{"compound": "gaseous Cd(OH)", "system": "name: hydroxocadmium", "method": "ωB97M-V//ωB97X-D3(BJ)", "proportion of Cd 5s character in the vertically ionised molecular orbital [%]": 68, "proportion of O 2p character in the vertically ionised molecular orbital [%]": 19, "fraction of the vertically ionized orbital outside the occupied free-atom shells [%]": 11, "r_rms (ionized orbital, vertical ionization) [Å]": 1.8}
{"compound": "NBN(ads) on Ir(211)", "method": "rev-vdW-DF2", "remark": "this method missed its lab check", "formation energy taking NH3(g), BH3(g) and H2(g) as reference states [eV]": -0.79}
{"compound": "tetragonal ZrAl3", "space_group": "#139", "system": "H substituting for Al in an off-center position, 4e sublattice of Al, Strukturbericht D0_23", "method": "r2SCAN + defect scattering theory", "remark": "not checked against measurements", "Δρ0,avg/c in the dilute limit [μΩ cm per at.%]": 13.6, "specific residual resistivity along the a axis (dilute limit) [μΩ cm per at.%]": 9.84, "residual resistivity increase per at.% of defects along [001], dilute limit [μΩ cm per at.%]": 21.1}
{"compound": "the gas-phase reaction GaH2(NEtMe) → GaH + HNEtMe", "method": "ωB97M-V//PBE0-D3(BJ)", "remark": "not checked against measurements", "ΔH(298 K) of reaction [kJ/mol]": 107.0, "Gibbs free energy of reaction at 298 K and 1 bar [kJ/mol]": 64, "Gibbs free energy of reaction at 500 K and 1 bar [kJ/mol]": 35, "Gibbs free energy of reaction at 700 K and 1 bar [kJ/mol]": 7}
{"compound": "CaF2", "space_group": "Fm-3m", "system": "In on Ca's site", "method": "DD-RSH-CAM", "remark": "the host's gap may be too wide; this method missed its lab check", "ε(+/−) − Ev [eV]": 9.09, "Ec − ε(+/−) [eV]": 4.25, "ε(−/3−) − Ev [eV]": 11.99, "Ec − ε(−/3−) [eV]": 1.36}
{"compound": "cleavage of the Ge–Si bond by aqueous F⁻ in the Ge(SiH3)F2-SiH3 cluster model of SiGe", "system": "associative pathway, 3 additional explicit waters, etchant concentration 1 mol/L", "method": "PBE0-D3(BJ)/SMD//B3LYP-D4", "remark": "this method missed its lab check", "complexation free energy at 25 °C (reactant complex minus separated reactants) [kJ/mol]": 28.3, "Gibbs energy of activation Δ‡G for TS1 measured from the isolated reactants (formation of the Ge-F bond, 25 °C) [kJ/mol]": 45.7, "free energy of intermediate 1 (adduct) at 25 °C with respect to the separated reactants [kJ/mol]": 15.4, "Gibbs energy at 25 °C of the second transition state, where the germanium–oxygen bond forms, referenced to infinitely separated reactants [kJ/mol]": 71.1, "Gibbs free energy change from the separated reactants to the second intermediate, an adduct, at 25 °C [kJ/mol]": 68.0, "Gibbs energy ΔG of the Ge–Si bond-breaking transition state TS3 at 25 °C referenced to infinitely separated reactants [kJ/mol]": 136.6}
{"compound": "monoclinic HfO2(-111) hydroxylated to 2.3 bridged and 2.3 terminal OH groups/nm²", "system": "surface Hf atom (bonded to 6 O, and to O of the adsorbate; 1.5 Å below the adsorbate-free surface's top heavy atom; one of 2 alike) beside the adsorbed product of the step O-H* + Hf(OtBu)4 → O-Hf(OtBu)3* + tBuOH, coverage = 0.76/nm2", "method": "HSE06 ΔSCF on r2SCAN+rVV10 geometries", "remark": "its lab check passed, but had no case like this; its calibration, in a metal, may not carry over; the product may have lower forms; less sure for a transition metal in a compound", "Hf 4f7/2 BE (vs. E_vac of the adsorbate-free surface, one-point calibration to experiment) [eV]": 21.55}
{"compound": "initially clean Al(111) after adsorption of 7.3 S atoms per nm²", "system": "reaction 1/2 S2(g) → S(surface), lateral cell area of 0.83 nm²", "method": "rev-vdW-DF2//r2SCAN+rVV10", "remark": "r2SCAN+rVV10 missed its lab check; a rebuilt layer, which a real surface needn't reach", "mean energy of reaction for building up this coverage from zero [eV]": -2.50, "mean energy of reaction for raising the coverage from 4.8 per nm² to this value [eV]": -2.53}
{"compound": "amorphous Si3N4 surface with 4.3 NH2 nm⁻² and 4.3 NH nm⁻²", "system": "reaction [C6H4N3]* + Ru(EtCp)2 → EtCp* + [C6H4N3]Ru(EtCp) (Ru(EtCp)2 = bis(ethylcyclopentadienyl)ruthenium) at a full inhibitor layer of benzotriazole (bound by benzotriazole + NH2* → C6H4N3* + NH3; 3.4 per nm²), less one molecule per cell,, surface cell area 1.16 nm², p = 10 Pa", "method": "transition-state theory on HSE06-D3(BJ)//r2SCAN+rVV10", "remark": "not checked against measurements; from a constrained structure, not a true saddle; its edge-sharing tetrahedra may be unusually reactive; one patch of a glass that a learned potential made; the final products' energy is unknown; the slab has a lower form; with estimated vibrations", "log10(net TOF / s⁻¹) at 150 °C, without competing reactions": -55.6, "log10(net TOF / s⁻¹) at 250 °C, without competing reactions": -45.3, "log10(net TOF / s⁻¹) at 350 °C, without competing reactions": -38.2}
{"compound": "thermal ALD of ruthenium on Ru(10-15) with ruthenocene as the precursor and N2H4 as the co-reactant", "system": "doses: 10 Pa for 2 s then 100 Pa for 10 s, with 5 s purges", "method": "a mean-field microkinetic model on optB88-vdW//rev-vdW-DF2 (worse than guessing on published processes)", "remark": "this model missed its lab check; every site acts as a step edge in the model; the precursor already loosens a ligand as it lands; the model has no sink for the precursor's carbon, so any that stays limits growth; no growth of Ru, with solid C favoured; that may be false, as this functional puts deposition too far uphill", "net Ru deposition per ALD cycle at 100 °C [atoms/nm²]": 0.00, "net Ru deposition per ALD cycle at 200 °C [atoms/nm²]": 0.00, "net Ru deposition per ALD cycle at 300 °C [atoms/nm²]": 0.046}
{"compound": "amorphous indium gallium zinc oxide with an atomic ratio of In:Ga:Zn = 1:1:4", "system": "O atom (bonded to 4 Zn; 2.98 Å from the defect) at an O vacancy holding one H (charge -1; as H on metal; the missing O was bonded to 1 In, 1 Ga and 2 Zn; nearest metals Zn at 1.6 Å, In at 1.6 Å, Zn at 2.1 Å, Zn at 2.4 Å and Ga at 2.9 Å)", "method": "r2SCAN", "remark": "not checked against measurements; a learned potential made the glass; it may ionize in a larger cell; metals trap two of the electrons, and in HSE06 such forms are almost never as stable as charge +1; without the cell's charged background, about 0.2 eV higher per unit of positive charge; with the core hole its sign may differ", "initial-state O 1s core-level shift (CLS) from the mean O binding energy in the defect-free film [eV]": -0.38, "initial-state O 1s core-level binding energy shift relative to the same atom in the defect-free structure [eV]": 0.09}
{"compound": "GaN", "system": "B_Ga-As_N complex, charge 0, atom: B with 3 N at 1.63 to 1.65 Å and 1 As at 2.02 Å, part of the defect", "method": "HSE06 ΔSCF on r2SCAN geometries", "remark": "such values missed their lab check, which had only other elements", "B 1s core-level shift with respect to B_Ga in the 0 charge state [eV]": -0.81}
{"compound": "clean Si0.75Ge0.25(001)-2×1", "system": "band of the Si-H stretch of SiH bonded to Ge and two Si (one mode per cell) at the reacting site after the step SiH4(g) → SiH3* + H* (at the two atoms of one dimer (bare Si and bare Si)), lateral cell size 2.4 nm²", "method": "rev-vdW-DF2", "remark": "the product may have lower forms", "harmonic vibrational wavenumber ν̃ [cm-1]": 2074}
{"compound": "MgSiO3 glass", "system": "reaction Si-O + H2O → Si-OH + H-O of one molecule with one Si-O bond, lowest obtained in a survey of bonds of the same type", "method": "rev-vdW-DF2 on r2SCAN+rVV10 geometries", "remark": "the same calculation in r2SCAN+rVV10 missed its lab check on reaction energies; a learned potential made the glass; the search is unsure in glasses with a metal", "energy of reaction from the separated gas molecule and glass, negative when energetically favored [eV]": -0.64}
{"compound": "free pair of neutral rubidium and strontium atoms", "system": "lowest electronic state found, head-on collision, vs. center-of-mass energy", "method": "scalar-relativistic r2SCAN", "remark": "not checked against measurements", "minimum interatomic separation R_min in a collision at 1000 eV [Å]": 0.633, "minimum interatomic separation R_min in a collision at 3000 eV [Å]": 0.4512}
{"compound": "the aqueous equilibrium [MoO(OH)(H2O)4]²⁺ ⇌ [MoO(OH)2(H2O)3]⁺ + H⁺", "method": "r2SCAN-D4/SMD//B3LYP-D4 with 12 explicit outer waters", "remark": "the same calculation in ωB97M-V/SMD missed its lab check; the method's mean absolute error on like measurements is 2.6 log units", "−log₁₀ Ka (T = 25 °C)": -1.9}
{"compound": "H-covered diamond(001)-2×1", "system": "reaction H(g) + H* → H2(g) (abstraction by a radical) at a surface C atom, 1.01 nm² slab cell", "method": "transition-state theory on ωB97M-V//r2SCAN+rVV10 with a CCSD(T) cluster correction", "remark": "r2SCAN+rVV10 missed its lab check on barriers", "lg(r/s⁻¹) per free surface site, gas → TS, 1 Torr, 700 °C": 3.6, "lg(r/s⁻¹) per free surface site, gas → TS, 1 Torr, 900 °C": 4.0, "lg(r/s⁻¹) per free surface site, gas → TS, 1 Torr, 1100 °C": 4.2}
{"compound": "Si substituting for Al at the coincidence interface of Al-terminated θ-CuAl2(001) with O-terminated α-quartz SiO2(0001)", "system": "Al replaced by a solute atom 3.6 Å from the interface, coverage one solute per 1.08 nm², 3 and 5 surface cells matched, relative rotation 15°, SiO2 strained 3.5% and -0.4%", "method": "r2SCAN", "remark": "not checked against measurements; an idealized interface, with no sites tried inside the SiO2; the partner has distorted", "E_seg relative to a substitutional site in bulk CuAl2 (negative if bound) [eV]": -0.06}
{"compound": "aqueous [Ga(C3H6NO3)(H2O)4]²⁺", "system": "octahedral, singlet, ligand bound by 1 amine N and 1 carboxyl O, protonated at alcohol O; ligand, in any protonation state: L-serinate", "method": "ωB97M-V/SMD//B3LYP-D4 with 12 explicit outer waters", "combined IAO charge of all outer-sphere H2O molecules [e]": 0.65}
{"compound": "the reaction CH3CH2CH* → CH3CH2C* + H* on Pt(111)", "method": "r2SCAN+rVV10//rev-vdW-DF2", "remark": "not checked against measurements", "ΔE_rxn (species adsorbed separately) [eV]": -0.95}
{"compound": "O vacancy that has trapped two H in amorphous In–Ga oxide of composition In:Ga = 2:1", "system": "average over sites", "method": "r2SCAN + transition-state theory", "remark": "a learned potential made the glass; not checked against measurements; only 4 of 8 sites gave a value; in r2SCAN it would probably ionise first at some sites", "log10 k, k in s⁻¹, for the lowest-barrier conversion of two H on metals into one H on metal and one hydroxyl, charge state 0, 100 °C": -3.6, "log10 k, k in s⁻¹, for the lowest-barrier conversion of two H on metals into one H on metal and one hydroxyl, charge state 0, 250 °C": 1.2, "log10 k, k in s⁻¹, for the lowest-barrier conversion of two H on metals into one H on metal and one hydroxyl, charge state 0, 400 °C": 4.0}
{"compound": "monoclinic ZrO2", "system": "Li_Zr, total spin moment of 1 μB in the 0 charge state and 0 μB in the -1 charge state", "method": "HISS", "remark": "such values missed their lab check", "E(q = 0, Req of q = -1) − E(q = 0, Req of q = 0) [eV]": 1.71, "Huang–Rhys factor in charge state 0, starting from the geometry of charge state -1": 41, "effective phonon frequency ħΩ for charge state 0 in the 0/-1 configuration coordinate diagram [meV]": 38, "E(q = -1, Req of q = 0) − E(q = -1, Req of q = -1) [eV]": 1.72, "Huang–Rhys factor in charge state -1, starting from the geometry of charge state 0": 41, "effective phonon frequency ħΩ for charge state -1 in the 0/-1 configuration coordinate diagram [meV]": 38}
{"compound": "amorphous In-Ga-Zn oxide (In:Ga:Zn = 2:2:1)", "system": "O atom (bonded to 1 In and 2 Ga; 3.34 Å from the defect) at interstitial H (charge -1; as H on metal; nearest metals Ga at 1.5 Å, Ga at 2.5 Å, In at 2.6 Å, In at 3.0 Å and In at 3.1 Å)", "method": "r2SCAN", "remark": "not checked against measurements; a learned potential made the glass; usually not the lowest form at this charge; includes a lasting rearrangement of the glass; without the cell's charged background, about 0.2 eV higher per unit of positive charge; with the core hole its sign may differ", "initial-state O 1s core-level shift (CLS) from the mean O binding energy in the defect-free film [eV]": -0.19, "initial-state O 1s core-level binding energy shift relative to the same atom in the defect-free structure [eV]": 0.01}
{"compound": "the gas-phase dissociative electron attachment e⁻ + IrCp(NCMe) → Ir(NCMe) + Cp⁻", "system": "NCMe: acetonitrile", "method": "r2SCAN-D4//ωB97X-D3(BJ)", "remark": "not checked against measurements", "0 K thermochemical limit for the reaction [eV]": 1.82}